crystal & space group & case & method & remark & work function Φ [eV] \\
\hline
(110) Ba3 Ga4 Si2 surface & C2/m, no. 12 & t_film = 16.2 Å & DFT-LDA & - & 3.27 \\
CoPtSe4 & P2/m & sheet, 1 layer & rVV10 & - & 5.60 \\
(100) Ba1 Pd1 Si3 surface & I4mm, no. 107 & t_film = 8.7 Å & r²SCAN & - & 3.53 \\
(112̄0) Co1 Fe1 Ni3 surface & R3m, no. 160 & t_film = 6.1 Å & r²SCAN & - & 4.25 \\
(110) Sn4 Zn1 surface & Ccce, no. 68 & t_film = 11.3 Å & r²SCAN & - & 4.21 \\
MgZr3N4 & I4/mmm & (100) surface, 11.3 Å film & r²SCAN+D3(BJ) & - & 2.06 \\
Ta10Ge7 & P-31m & (10-10) surface, 13.4 Å film & HSE & - & 4.70 \\
(101̄1) Co1 Ni1 surface & R3̄m, no. 166 & t_film = 8.5 Å & vdW-DF-C09 & - & 4.71 \\
(100) Al2 In1 Zn2 surface & I4/mmm, no. 139 & t_film = 5.9 Å & HSE & doubtful & 4.34 \\
Al1 Y2 Zn2 & - & (100)-cut slab, around 10 Å in thickness, indices relative to the ordered structure's axes & HSE12s & - & 2.99 \\
(112̄0) Co3 Ni1 Rh2 surface & P3m1, no. 156 & t_film = 6.4 Å & r²SCAN & - & 4.44 \\
Co1 Nb1 Ru1 & - & (112̄0)-cut slab, thickness ≈ 8 Å, Al substituted for the outermost Co & GGA-PBEsol & - & 4.32 \\